Computed values

We ran CHGNet 0.3.0 (machine-learned potential) on SiSn [Fm-3m] and found that its Debye temperature from elastic constants is 259.5 K.
We ran GGA-PBEsol on In₂PAs [Pm] and found that its Debye temperature from elastic constants is 260.9 K.